We ran r²SCAN on trigonal RhPd₂ (P3̄m1) and found that its shear modulus μ is 78 GPa and its elastic modulus is 205 GPa.
We ran r²SCAN on YNiRuSi2 (I-4m2) and found that its shear modulus μ is 93 GPa and its elastic modulus is 233 GPa.
When LaZnGa (P63/mmc) is calculated with r²SCAN+rVV10, the shear modulus μ is 48 GPa and the elastic modulus is 117 GPa.
When hexagonal ZrTi₆Sn₄ (P6₃/mmc) is calculated with r²SCAN+rVV10, the shear modulus μ is 68 GPa and the elastic modulus is 169 GPa.
We ran r²SCAN on orthorhombic Lu₃Fe₂Ge₇ (Cmmm) and found that its shear modulus μ is 35 GPa and its elastic modulus is 94 GPa.
When triclinic Li₁₂Fe₄SbO₃(HPO₄)₃(PO₄)₄(OH) (P1) is calculated with r²SCAN+U, the shear modulus μ is 37 GPa and the elastic modulus is 95 GPa.
We ran GGA-PBEsol on cubic SrBi₃ (Pm3̄m) and found that its shear modulus μ is 16 GPa and its elastic modulus is 42 GPa.
We ran r²SCAN on orthorhombic Mn₃Co₃Ga₂ (Pmmm) and found that its shear modulus μ is 58 GPa and its elastic modulus is 147 GPa.
When tetragonal Sr₇In₃O₂ (I4/mmm) is calculated with r²SCAN, the shear modulus μ is 12 GPa and the elastic modulus is 31 GPa.
We ran r²SCAN on Mg2Co5B4 (Pbam) and found that its shear modulus μ is 124 GPa and its elastic modulus is 310 GPa.
We ran r²SCAN on orthorhombic Cu₂MgIn₂S₅ (C222₁) and found that its shear modulus μ is 25 GPa and its elastic modulus is 68 GPa.
When monoclinic zirconium triselenide (P2₁/m) is calculated with r²SCAN+D4, the shear modulus μ is 20 GPa and the elastic modulus is 51 GPa.
When triclinic Y₇NbSi₈O₂₈ (P1) is calculated with r²SCAN, the shear modulus μ is 63 GPa and the elastic modulus is 166 GPa.
We ran r²SCAN on hexagonal Ta₂FeAl₃ (P6₃/mmc) and found that its shear modulus μ is 124 GPa and its elastic modulus is 299 GPa.
When LaRuSiN (P4/nmm) is calculated with r²SCAN, the shear modulus μ is 67 GPa and the elastic modulus is 177 GPa.
We ran GGA-PBEsol on tetragonal CoNiSi₄ (P4/mmm) and found that its shear modulus μ is 82 GPa and its elastic modulus is 213 GPa.